Calculated properties

| formula | space group | method | result | measured |
|---|---|---|---|---|
| Sc8As3P3S | #166 | r²SCAN | small-sphere absorption in water over the 400–700 nm range 14 μm²/μm³; small-sphere absorption in water over the 700–1350 nm range 7.4 μm²/μm³ | - |
| Ti3Co2Pd | P4/mmm | r²SCAN | Ti 3d orbital occupancy per atom 2.9; occupied Ti 3d band centre relative to E_F -2.16 eV; Co 3d orbital occupancy per atom 7.8; occupied Co 3d band centre relative to E_F -2.62 eV; Pd 4d orbital occupancy per atom 9.2; occupied Pd 4d band centre relative to E_F -3.90 eV | - |
| ScIn2 | I41/amd | r²SCAN | Sc 3d orbital occupancy per atom 1.9; occupied Sc 3d band centre relative to E_F -1.37 eV; In 5s orbital occupancy per atom 1.1; occupied In 5s band centre relative to E_F -5.53 eV; In 5p orbital occupancy per atom 2.2; occupied In 5p band centre relative to E_F -2.97 eV | - |
| C9H12ClN | #2 | HSE06 | computed minimum vertical gap between the valence and conduction bands 3.95 eV; computed fundamental gap including spin–orbit effects 3.90 eV | - |
| In2Pd2CaBa | #164 | r²SCAN | spectral width of the hyperbolic regime 0.00 eV; mean ε2 over 800–2500 nm (interband only, no Drude term) 27 | - |
| C16H28Co2N2O22P4 | #2 | r2SCAN+rVV10 | elastic stiffness constant C45 -7.5 GPa; elastic stiffness constant C46 -3.2 GPa; elastic stiffness constant C56 4.4 GPa | - |
| AgPd6Cr | #123 | r²SCAN | shear elastic modulus 50.9 GPa; Young's modulus of elasticity 138 GPa; Poisson's ratio (μ) 0.36; theoretical density 11 g/cm^3; incompressibility K 164 GPa; universal elastic anisotropy index 1.1 | - |
| GaAuAgMg | #216 | r²SCAN | interband imaginary permittivity ε″ at 3 eV 12; interband imaginary permittivity ε″ at 5 eV 2.8 | - |
| cobalt(III) phosphate | #62 | r2SCAN+U | elastic stiffness constant C11 187 GPa; elastic stiffness constant C12 0.4 GPa; elastic stiffness constant C13 74.0 GPa; elastic stiffness constant C22 114 GPa; elastic stiffness constant C23 4.8 GPa; elastic stiffness constant C33 151 GPa | - |
| Ti4AlC2Sb | P-6m2 | r²SCAN | Sb 5s orbital occupancy per atom 1.6; occupied Sb 5s band centre relative to E_F -10.40 eV; Sb 5p orbital occupancy per atom 3.5 | - |
| Ti6PdS12 | #12 | r²SCAN | reflectance (λ = 450 nm) 31 %; reflectance (λ = 550 nm) 39 %; reflectance (λ = 633 nm) 41 %; reflectance (λ = 650 nm) 41 % | - |
| PaTlRb2Br8 | #10 | r2SCAN+rVV10 | minimum Pa–Br interatomic distance 2.70 Å; minimum Tl–Br interatomic distance 3.10 Å; minimum Rb–Br interatomic distance 3.23 Å | - |
| Sn3RhNb12 | #47 | r²SCAN | average Bader volume per Nb atom 17.0 Å³; average Bader volume per Rh atom 21.3 Å³; average Bader volume per Sn atom 22.2 Å³ | - |
| LiBeN2H5F4 | Pna21 | r2SCAN shifted to the HSE06 gap | n_a(589 nm) 1.41; refractive index n along [010] at λ = 589 nm 1.42; real part of the refractive index for E ∥ c at 589 nm 1.42 | refractive index 1.3999 (single crystal, at 577 nm, least principal value), refractive index 1.3983 (at 1064 nm, middle principal value) |
| Al2Ir3Mo | #123 | r²SCAN | interband imaginary permittivity ε″ at 0.5 eV 35; interband imaginary permittivity ε″ at 0.75 eV 21; interband imaginary permittivity ε″ at 1 eV 18; interband imaginary permittivity ε″ at 1.25 eV 19; interband imaginary permittivity ε″ at 1.5 eV 20; interband imaginary permittivity ε″ at 2 eV 28 | - |
| CuLaH4 | #11 | HSE06 | computed band gap 0.00 eV | - |